formula	space group	functional	remark	result
Zn2MnFe3O8	C2/m	r2SCAN+U	the magnetic order is undecided	max. atomic moment 4.01 μ_B; μ_0M_s 0.85 T; energy by which FM order is favored over the best competing order -20 meV per magnetic atom
BaPd₇ClF₁₅	R3	r²SCAN	the magnetic order is undecided	max. atomic moment 1.38 μ_B; μ_0M_s 0.07 T; energy by which FM order is favored over the best competing order -86 meV per magnetic atom
Fe₈TiO₁₄	R3	r2SCAN+U	-	max. atomic moment 3.95 μ_B; energy by which FM order is favored over the best competing order -225 meV per magnetic atom
Mn₆SnO₈	Fm-3m	HSE	-	max. atomic moment 4.29 μ_B; μ_0M_s 0.00 T; energy by which FM order is favored over the best competing order -68 meV per magnetic atom